At the PBEsol ΔSCF on r2SCAN geometries level, Ge on Al's site next to interstitial H in alpha-Al2O3 (R-3c) (charge 0, atom: O with 3 Al at 1.89 to 1.98 Å and 1 Ge at 2.04 Å, 2.0 Å from the defect) (remark: such values missed their lab check) shows a core-level O 1s binding-energy shift (relative to the perfect crystal) of 0.07 eV.

At the PBEsol ΔSCF on r2SCAN+rVV10 geometries level, an O atom (bonded to C and Al, and to Zn of the surface) of intact adsorbed AlMe2(OiPr) on clean a-InGaZnO4 slab (coverage 0.86 per nm²) (remark: not checked against measurements; one small patch, and a learned potential made the glass) shows a core-level O 1s binding-energy shift (relative to O bonded to C and Al in gaseous AlMe2(OiPr)) of 0.43 eV.

According to HSE06 ΔSCF, an O atom (bonded to 1 H at 0.96 Å and 1 Si at 1.64 Å with an angle of 112°; bonded to the added H; 2.0 Å into the amorphous SiO2 from the interface) at interstitial H (charge +1; 2.2 Å into the amorphous SiO2 from the interface) in a stack of layer of (001)-oriented m-HfO2 with an amorphous SiO2 underlayer (remark: atoms' shifts narrowly missed their lab check; one small model of the interface; includes a wider rearrangement of the stack) has a core-level O 1s binding-energy shift (relative to the same atom without the defect) of 0.73 eV.

At the PBEsol ΔSCF on r2SCAN geometries level, P on Si's site next to interstitial H in Si2N2O (Cmc21) (charge -2, atom: O with 1 Si at 1.55 Å, 1.6 Å from the defect) (remark: such values missed their lab check) shows a core-level O 1s binding-energy shift (relative to the perfect crystal) of -4.35 eV.